First-principles data

| Crystal | Theory | Remark | Hopping diffusion barrier in the easiest direction [eV] |
|---|---|---|---|
| isolated W atom adsorbed on the clean α-Al2O3(0001) surface | rev-vdW-DF2 | the same calculation in r2SCAN+rVV10 missed its lab check on barriers; assumes that the spin changes freely along the path | 0.909 |
| a single N adatom on Mo(110) | PBEsol | the same calculation in r2SCAN+rVV10 missed its lab check on barriers | 0.793 |